When wurtzite GaN with 33.3% Sb on the cation sublattice (zero pressure, one Ga32Sb16N48 SQS, single-domain state) is calculated with r2SCAN+rVV10, the elastic constant C33 without internal-strain relaxation is 321 GPa.
When Hf0.5Zr0.5O2 (polar orthorhombic, No. 29) doped with Ga and Nb on 12.5% and 12.5% of the cation sites respectively (σ = 0, Hf12Zr12Ga4Nb4O64 SQS (one configuration), monodomain, direction 1 = longest axis, direction 3 = +P defined from the fluorite structure) is calculated with r2SCAN+rVV10, the elastic constant C33 without internal-strain relaxation is 449 GPa.
When (Li, Ta)-codoped w-GaN with Li on 12.5% and Ta on 12.5% of cation sites (zero pressure, one Ga36Li6Ta6N48 SQS, single-domain state) is calculated with r2SCAN+rVV10, the elastic constant C33 without internal-strain relaxation is 404 GPa.
We ran r2SCAN+rVV10 on HfO2 (polar orthorhombic Pca2₁) doped with Sr on 9.38% of the cation sublattice and charge-balanced by vacancies on 4.69% of O sites (σ = 0, Hf29Sr3O61 SQS (one configuration), monodomain, direction 1 = longest axis, direction 3 = +P defined from the fluorite structure) (remark: the polar phase is strongly distorted) and found that its elastic constant C33 without internal-strain relaxation is 435 GPa.
When polar orthorhombic ZrO2 whose cation sites are 6.25% La and 6.25% Gd, with 3.12% of the O sites vacant to compensate (σ = 0, Zr28La2Gd2O62 SQS (one configuration), monodomain, direction 1 = longest axis, direction 3 = +P defined from the fluorite structure) is calculated with r2SCAN+rVV10 (remark: the polar phase is strongly distorted), the elastic constant C33 without internal-strain relaxation is 415 GPa.
When polar orthorhombic (Pca2_1) HfO2, Mo on 12.5% of cation sites, compensating cation vacancies on 6.25% of cation sites (σ = 0, Hf26Mo4O64 SQS (one configuration), monodomain, direction 1 = longest axis, direction 3 = +P defined from the fluorite structure) is calculated with r2SCAN+rVV10, the elastic constant C33 without internal-strain relaxation is 439 GPa.
We ran r2SCAN+rVV10 on Hf0.5Zr0.5O2 (polar orthorhombic Pca2₁) doped with Gd on 12.5% of the cation sublattice and charge-balanced by vacancies on 3.12% of O sites ((111) film, +2% biaxial strain, Hf14Zr14Gd4O62 SQS cell, single domain, axis 1 = long axis, axis 3 ∥ P (fluorite reference)) (remark: the polar phase is strongly distorted) and found that its elastic constant C33 without internal-strain relaxation is 410 GPa.
When wurtzite GaN with 4.17% Sb on the cation sublattice (zero pressure, one Ga46Sb2N48 SQS, single-domain state) is calculated with r2SCAN+rVV10, the elastic constant C33 without internal-strain relaxation is 435 GPa.